Calculated properties

## monoclinic hafnium oxide, N dopant on an O site neighboring a Ca dopant on a Hf site, charge -2, spin 1/2, on the O site with 4 Hf at a mean 2.20 Å, about C1 symmetry, nucleus: Hf with 6 O at 2.08 to 2.24 Å and 1 N at 2.19 Å, 2.19 Å from the atom with the most spin
DD-PBE0 on HSE06 geometries results
spin density integrated over the atom's Voronoi cell: -0.006 electrons

## a-SiO2 with 4.1 surface OH sites per nm², band of the Si-O stretch of O bonded to Hf and Si (mixed with the symmetric Hf-O stretch of O bonded to Hf and Si; motion of the slab's own bonds; the higher in wavenumber of 2 such; one mode per cell) at the reacting site after the step (O)2HfCl2* + H2O → (O)2HfCl(OH)* + HCl (earlier: HfCl4 binds at O-H and loses Cl as HCl, then the grafted group loses Cl as HCl to another O-H), 1.5 nm² supercell
DFT-PBEsol results
remark: such values missed their lab check in r2SCAN+rVV10; one small patch, and a learned potential made the glass; the product may have lower forms
harmonic normal-mode frequency: 1095 cm-1